First-principles data

- aqueous conversion of [Ru(C2HO4)(H2O)5]⁺ (octahedral, singlet, ligand bound by 1 carboxyl O, protonated at carboxyl O) to [Ru(C2HO4)(H2O)4]⁺ (octahedral, singlet, ligand bound by 2 carboxyl O, protonated at carboxyl O), balanced by liquid water; ligand, in any protonation state: oxalate: r2SCAN-D4/SMD//B3LYP-D4 with no outer waters (remark: not checked against measurements) standard Gibbs free energy change at 25 °C -0.2 kJ/mol
- fourth transition state in the aqueous cleavage of the Ti-O bond of Ti(OH)3-OTi(OH)3 (a cluster model of TiO2) by HF2⁻ with NH4⁺, 3 further explicit waters, etchant at 1 mol/L, its parts already together, a path on which the metal first binds the new group; at this point: Ti-O breaks: ωB97M-V/SMD//B3LYP-D4 Wiberg index of the scissile Ti–O bond to the leaving group 0.07, IAO-derived charge of the titanium center 1.57 e, intrinsic atomic orbital (IAO) charge of the departing oxygen -0.83 e